DFT results

PBEsol predicts that neutral In_Cu in delafossite copper indium oxide (R3̄m, no. 166) (28-atom host supercell, chemical potentials taken from the elemental phases) has an energy of formation of 0.03 eV.
r2SCAN predicts that neutral V_Cs in Cs₂LiIrC₆N₆ (Fm3̄m, no. 225) (32-atom host supercell, chemical potentials taken from the elemental phases) (remark: doubtful: it includes the strain energy of another functional's geometry) has an energy of formation of 5.81 eV.
PET-OMAD-S (machine-learned potential) gives neutral V_Au in AuCu₃ (P6̄m2, no. 187) (gold-rich, 36 atoms/cell) an energy of formation of 0.37 eV.
PET-OMat-S (machine-learned potential) gives a neutral Ge vacancy in HfGeO4 (I41/a) (24-atom cell, from the pure elements) an energy of formation of 10.44 eV.
PBEsol gives neutral Liᵢ in cubic zinc monoselenide (zinc-rich, 32 atoms/cell) an energy of formation of 0.63 eV.
AM05 gives neutral Siᵢ in ordered Ge₀.₂₅Si₀.₇₅ (Pmn2₁, no. 31) (Si-rich chemical potentials, 32 atoms per supercell, biaxial ε_∥ = +1.5% in (001)) (remark: doubtful: it includes the strain energy of another functional's geometry) an energy of formation of 3.12 eV.
r2SCAN gives neutral V_W in α-tungstia (P4/nmm, no. 129) (tungsten-rich, 32 atoms/cell) an energy of formation of 18.74 eV.
PBEsol predicts that neutral Liᵢ in ferroelectric orthorhombic hafnium(IV) oxide (hafnium-rich, 24 atoms/cell) has an energy of formation of 2.03 eV.
r2SCAN predicts that neutral V_Si in ordered Ge₀.₅Si₀.₅O₂ (P4̄2₁m, no. 113) (24-atom host supercell, chemical potentials taken from the elemental phases) (remark: doubtful: it includes the strain energy of another functional's geometry) has an energy of formation of 15.21 eV.
PET-MAD-S 1.6 (machine-learned potential) gives neutral Fᵢ in ordered Ge₀.₈₇₅Si₀.₁₂₅ (P3m1, no. 156) (germanium-rich, 32 atoms/cell) an energy of formation of -2.23 eV.
PBE gives neutral Oᵢ in TiIr₂Al (P4/mmm, no. 123) (32-atom host supercell, chemical potentials taken from the elemental phases) an energy of formation of -0.15 eV.
PBE predicts that neutral V_Zn (12-fold site) in SrZn₁₃ (Fm3̄c, no. 226) (strontium-rich, 28 atoms/cell) (remark: doubtful: it includes the strain energy of another functional's geometry) has an energy of formation of 0.25 eV.
PBE+D3(BJ) predicts that neutral V_Al (site 1 of 2) in InGaAl₂O₆ (R3, no. 146) (40-atom host supercell, chemical potentials taken from the elemental phases) (remark: doubtful: it includes the strain energy of another functional's geometry) has an energy of formation of 12.12 eV.
r2SCAN+rVV10 predicts that neutral V_Se (site 3 of 3) in Mo₄SSe₃Te₄ (Pm, no. 6) (24-atom host supercell, chemical potentials taken from the elemental phases) has an energy of formation of 3.42 eV.
PBEsol gives a neutral phosphorus-on-lutetium antisite in zircon-type lutetium orthophosphate (I41/amd) (36-atom host supercell, chemical potentials taken from the elemental phases) an energy of formation of 8.88 eV.
AM05 predicts that neutral Tiᵢ in ordered Zr₀.₅Ti₀.₅H (Pmmm, no. 47) (32-atom host supercell, chemical potentials taken from the elemental phases) (remark: doubtful: it includes the strain energy of another functional's geometry) has an energy of formation of 2.12 eV.
PBEsol predicts that neutral Liᵢ in Ti₅SiN₈ (I4̄, no. 82) (28-atom host supercell, chemical potentials taken from the elemental phases) (remark: doubtful: it includes the strain energy of another functional's geometry) has an energy of formation of -0.21 eV.
SevenNet-l3i5 (machine-learned potential) gives a neutral Al vacancy in MoFe2Al (I4/mmm) (32-atom cell, from the pure elements) (remark: doubtful) an energy of formation of 2.74 eV.
LDA gives neutral V_Se in InGaSeTe (P6̄m2, no. 187) (32-atom host supercell, chemical potentials taken from the elemental phases) (remark: doubtful: it includes the strain energy of another functional's geometry) an energy of formation of 2.22 eV.
PBE predicts that neutral V_Zn in normal spinel dizinc stannate (28-atom host supercell, chemical potentials taken from the elemental phases) has an energy of formation of 5.47 eV.
LDA gives neutral Zn_Ga in InGaZnO₄ (indium gallium zinc oxide) (R3m, no. 160) (28-atom host supercell, chemical potentials taken from the elemental phases) (remark: doubtful: it includes the strain energy of another functional's geometry) an energy of formation of 2.54 eV.
MACE-MPA-0 (machine-learned potential) gives neutral W_Ru (site 2 of 2) in ordered W₀.₅Mo₀.₅Ru₃ (P6̄m2, no. 187) (24-atom host supercell, chemical potentials taken from the elemental phases) an energy of formation of 0.55 eV.
PBE predicts that neutral V_Ti in Ti₂Ag (I4/mmm, no. 139) (silver-rich, 27 atoms/cell) has an energy of formation of 2.26 eV.
LAK gives neutral Teᵢ in Hf₄SSe₆Te (Pm, no. 6) (24-atom host supercell, chemical potentials taken from the elemental phases) (remark: doubtful: it includes the strain energy of another functional's geometry) an energy of formation of 4.34 eV.